Simulation summary

compound, case, functional, mean Bader charge of Mg [e], mean Bader charge of Zn [e], mean Bader charge of Ga [e], mean Bader charge of O [e]
B3-type Zn₀.₆₇Mg₀.₃₃O:Ga with cation-site occupancies of 4.17% Ga and 2.08% compensating vacancies, "stress-free, Zn₂₉Mg₁₆Ga₂O₄₈ SQS supercell, one configuration", r²SCAN+rVV10, 1.73, 1.27, 1.89, -1.42